{"formula": "amorphous indium gallium zinc oxide with an atomic ratio of In:Ga:Zn = 3:1:2", "case": "O atom (neighbours Zn at 2.04 Å (which has 5 O), In at 2.10 Å (5 O), In at 2.18 Å (5 O), In at 2.28 Å (5 O); 2.36 Å from the defect) at an O vacancy (charge +2; the missing O was bonded to 4 In; nearest metals In at 2.3 Å, In at 2.4 Å, In at 2.5 Å, In at 2.6 Å and Ga at 3.5 Å)", "xc": "LAK ΔSCF on r²SCAN geometries", "remark": "not checked against measurements; a learned potential made the glass; without the cell's charged background, about 0.2 eV higher per unit of positive charge", "O 1s core-level shift (CLS) from the mean O binding energy in the pristine film [eV]": 0.51}
{"formula": "amorphous Al2O3 capped with amorphous ZrO2", "case": "O atom (bonded to 3 Al at 1.78 to 1.84 Å; 3.4 Å from the defect's centre; 4.6 Å into the amorphous Al2O3 from the other interface) at an O vacancy (charge +2; 5.2 Å into the amorphous Al2O3 from the interface) in a stack", "xc": "r²SCAN ΔSCF on HSE06 geometries", "remark": "atoms' shifts narrowly missed their lab check; one small model of the interface; includes a wider rearrangement of the stack", "O 1s chemical shift relative to the same atom in the absence of the defect [eV]": 1.74}